First-principles data

Compound & Case & Method & Remark & log k$_{b}$ (base 10, backward reaction, s⁻¹) at 250 °C & log10 of the reactive sticking coefficient at 250 °C \\
\hline
hydroxylated (0001) surface of wurtzite ZnO with 5.6 bridging OH groups per nm² & reaction O-H* + Hf(NMe2)4 → O-Hf(NMe2)3* + HNMe2 (Hf(NMe2)4 = tetrakis(dimethylamido)hafnium), 1.08 nm² cell, gas at 10 Pa & transition-state theory on r²SCAN+rVV10 & this method missed its lab check on sticking probabilities; crowded by its periodic images; the polar slab has an unscreened field & 6.4 & 0.0 \\